Calculated properties

r2SCAN gives rhombohedral BiCa2Cl (R-3m) an ε_elec from r2SCAN of 6.64.